DFT results

| Crystal | Symmetry | Case | Functional | Electron work function [eV] |
|---|---|---|---|---|
| Sc3Rh4Zn | #166 | (10-10) face, 5.1 Å thick | PBEsol | 3.75 |
| RuRh8 | #139 | (100) face, 8.0 Å thick | PBEsol | 4.58 |